At the DFT (r2SCAN) level, Nb6MoFe [I4/mmm] shows a net spin moment of 0.00 μ_B/atom.